{"compound": "CaO3Ta", "space_group": "Pm-3m", "system": "+1.5% uniaxial strain along [110]", "method": "SevenNet-l3i5 (machine-learned potential)", "volume [Å³ per atom]": 13}
{"compound": "TaTe2", "space_group": "P63/mmc", "method": "PBE+D3(BJ)", "density [g/cm³]": 9.438, "mean distance to the nearest neighbour [Å]": 2.785, "lattice constant a [Å]": 3.616, "lattice constant c [Å]": 13.55, "mean distance from the Te site to its 3 nearest neighbours [Å]": 2.785, "experimental value": "TaTe2 (C2/m): density = 9.4 g/cm³"}
{"compound": "GeZr2SiO8", "space_group": "Cmm2", "system": "Cmm2 order with 60% unlike pairs", "method": "rigid-ion Morse (force field)", "volume [Å³ per atom]": 11}
{"compound": "MgGaCH", "space_group": "P4/mmm", "method": "PBE", "volume [Å³ per atom]": 11}